DFT results

Crystal  Symmetry  Functional  Remark  Formation energy per atom [eV/atom]
CdCrRh2  P4/mmm, #123  DFT-r2SCAN  doubtful: a missing or small moment may come from starting with too little spin, or none  0.0
CoTiRhSe4  Cm, #8  DFT-PBEsol  -  -0.7